Calculated properties

rev-vdW-DF2 predicts that SiHOCH(CH3)2 adsorbed on the TiSi2 (131) facet terminated by silicon and titanium (C54 structure, a axis shortest, c axis longest) (remark: this method missed its lab check) has a formation energy w.r.t. CH4(g) + H2O(g) + SiH4(g) + H2(g) of -0.44 eV.
DFT (r2SCAN) gives vacancy-mediated migration of Rh in hexagonal NbN (space group P-6m2) (substitutional on the N site, paired with V_N) (remark: this method missed its lab check; an upper bound) an activation energy for diffusion with a frozen-in vacancy concentration of 2.67 eV.
hybrid DFT (HSE06) predicts that Mg on Hf's site next to Ta on Hf's site in HfZrO4 (space group Pc) (polar orthorhombic phase, Hf and Zr in alternate (001) planes, charge -2, spin 1/2, about C1 symmetry, nucleus: Mg with 6 O at 2.07 to 2.30 Å, part of the defect, 3.59 Å from the atom with the most spin) has a local spin population from Voronoi analysis of 0.000 electrons.
DD-PBE0 on HSE06 geometries predicts that the complex formed by substitutional Pt and interstitial Li (Pt_Si–Li_i) in diamond cubic Si (charge -1, spin 1, about Cs symmetry, nucleus: Si with 4 Si at 2.35 to 2.37 Å, 3.72 Å from the atom with the most spin, mean of 2 alike) (remark: the ground state is unsure; sensitive to the k-mesh) has a local spin population from Voronoi analysis of 0.041 electrons.
RPBE on rescaled r2SCAN geometries gives interstitial O (O_i) in hexagonal HfB2 (space group P6/mmm) (O2 partial pressure of 1 bar, provided no compound precipitates) (remark: not checked against measurements) a log₁₀ c_eq (dissolved O atoms per host atom, T = 100 °C) of -36.5, a log₁₀ c_eq (dissolved O atoms per host atom, T = 400 °C) of -22.5 and a log₁₀ c_eq (dissolved O atoms per host atom, T = 800 °C) of -16.0.
optB88-vdW on rev-vdW-DF2 geometries gives an ordered monolayer of the phosphonic acid C7H9O3P (R-PO(OH)2 → RPO3H* + ½ H2, R = benzyl) on bare Mo(110) (4.09 molecules per nm², 2 per cell) (remark: this kind of calculation missed its lab check; such changes were mostly too negative; noisy by about 0.05 eV) a change in work function after coating (Δφ) of -1.77 eV.
HSE06 ΔSCF gives an added Sb atom (bonded to 2 Ge at 2.59 to 2.60 Å and 1 Si at 2.63 Å; 0.2 Å into the Si0.75Ge0.25 from the Si0.75Ge0.25/SiO2 interface at the channel's lower face) at a Si dangling bond (backed by two Ge and one Si) with Sb in place of the Si (charge 0; 0.2 Å into the Si0.75Ge0.25 from the Si0.75Ge0.25/SiO2 interface at the channel's lower face) in a stack of HfO2/SiO2/Si0.75Ge0.25(001) (channel strained to Si) (remark: atoms' shifts narrowly missed their lab check; one small model of the interface; the alloy is an ordered stand-in) an offset of the Si0.75Ge0.25-VBM-referenced Sb 3d binding energy from the vacuum-referenced value for SbH3 vapor of -8.07 eV.
r2SCAN+rVV10//rev-vdW-DF2 predicts that the SiH2I2* → SiH2I* + I* step on PtSi(011) with Si termination, axes b < a < c, and 5.1 F per nm² preadsorbed (supercell area of 1.58 nm²) (remark: the same calculation in rev-vdW-DF2 missed its lab check on clean surfaces' barriers; the barrier may be too high, as the path starts above the reactants' lowest state; the surface itself rearranges; the layer rearranges into a higher form than its reference, and a lower one may exist) has an activation energy of the reverse reaction from the separately adsorbed products of 1.20 eV and a TS energy vs. gas-phase reactant of 0.65 eV.
DFT (r2SCAN) gives diamond (Fd-3m) with Ga on 0.781% of the C sites (1.4×10²¹ cm⁻³) (periodic array of neutral dopants, at the undoped r2SCAN lattice) (remark: not checked against measurements) a calculated bandgap shift caused solely by the dopants' lattice strain of -0.035 eV.
HSE06+D3(BJ) predicts that an interstitial O atom close to the interface of amorphous HfO2 with single-layer MoS2 (0.4 Å into the monolayer MoS2 from interface 1, bonded to 3 Hf at charge +1, bonded to 3 Hf at charge -2) (remark: one site in one model; includes a wider rearrangement of the stack; the defect moves or rebonds away from this site; not converged with the cell's size; its depth differs with its charge; this method missed its lab check) has an ε(0/-2) − E_VBM (monolayer MoS2) of 1.82 eV, a thermodynamic (0/-2) charge-state transition level below the CB minimum of single-layer MoS2 of 0.30 eV, a trap energy E_T − E_V for the 0/-2 transition, with respect to the a-HfO2 valence band of 2.65 eV and a CTL (0/-2) depth below the a-HfO2 CBM of 2.90 eV.
DD-PBE0 on HSE06 geometries gives Pt on Ga's site in beta-Ga2O3 (space group C2/m) (charge 0, spin 1/2, on the Ga site with 6 O at a mean 2.00 Å, about C1 symmetry) a total spin-up minus spin-down population of the Ga atoms of 0.01 electrons, a total spin-up minus spin-down population of the O atoms of 0.36 electrons and a total spin-up minus spin-down population of the Pt atoms of 0.64 electrons.
DFT (r2SCAN) gives In at the [1-210](10-13) STGB in hcp Ru (tilt axis [1-210], boundary plane (10-13)) (replacing the most tightly squeezed ruthenium atom, one solute atom for every 0.67 nm²) (remark: this method missed its lab check) a segregation energy relative to a substitutional site in bulk Ru (negative = favorable segregation) of -0.32 eV.